First-principles data

1. WP [F4̄3m]: r²SCAN (remark: doubtful: it includes the strain energy of another functional's geometry) E − E(WC-type) 966.6 meV/atom